Calculated properties

1. α-cristobalite SiO2(101) with a single-silanol density of 4.9 nm⁻², band of the bend of OH bonded to Si (mixed with the bend of OH bonded to B; one mode per cell) at the reacting site after the step B-O-H* + Hf(NMe2)4 → B-O-Hf(NMe2)3* + HNMe2 (earlier: BCl3 binds at O-H and loses Cl as HCl, then H2O replaces the grafted group's Cl with OH, releasing HCl (twice)), cell area 1.6 nm²: r2SCAN+rVV10 (remark: the product may have lower forms) relative contribution of the named vibration to the band 50 %
2. β-Si3N4(0001) functionalized with NH2 at 6.0/nm² and NH at 6.0/nm², band of the skeletal bend at CH bonded to two C and Ru (mixed with the bend of CH bonded to two C and Ru; skeletal bend at Ru bonded to five C and N; the higher in wavenumber of 2 such; 2 modes per cell) at the reacting site after the step N-H* + RuCp2 → N-Ru(C5H5)* + CpH, cell area 1.5 nm²: r2SCAN+rVV10 (remark: the product may have lower forms) relative contribution of the named vibration to the band 44 %